Computed values

Formula & Space group & Functional & Result \\
\hline
Se5Sr4Y & I4/m & r²SCAN+rVV10 & reflectivity (450 nm) 15 %; reflectivity (550 nm) 11 %; reflectivity (633 nm) 8 %; reflectivity (650 nm) 8 % \\
Ca2CuSi2 & C2/m & r2SCAN & ρλ figure of merit along the worst transport axis 53.2 ×10⁻¹⁶ Ω m² \\
Ba2O7Pu2 & Imma & r²SCAN+U & magnetic moment 0.5 μ_B/atom \\
Cu2Ge2LaMg2 & R-3m & r2SCAN & unscreened free-electron (Drude) plasma energy 3.71 eV; ħω of the lowest plasmon 14.07 eV; opaque-surface solar absorptance α_sol 52 %; luminous transmittance of a 10 nm thick film 31 %; bandwidth of hyperbolic dispersion 0.00 eV; mean ε2 over 800–2500 nm (interband only, no Drude term) 13 \\
Au3Ca2MgZn4 & P-4m2 & r2SCAN & interband imaginary permittivity ε″ at 3 eV 5.2; interband imaginary permittivity ε″ at 5 eV 5.0 \\
OSc6Sn2 & P-3m1 & r2SCAN & reflectivity (450 nm) 39 %; reflectivity (550 nm) 44 %; reflectivity (633 nm) 46 %; reflectivity (650 nm) 45 % \\
B3F12Pu & P6_3/m & r2SCAN & energy separation to the next valence band of the same spin 0.00 eV \\
ClGaI2 & P-1 & r²SCAN with spin–orbit coupling & energy separation of the spin-split valence bands 0.00 meV; valence-band spin-splitting constant 0.00 eV Å; SOC-induced conduction-band spin splitting 0.00 meV; spin-splitting coefficient α for conduction electrons 0.00 eV Å \\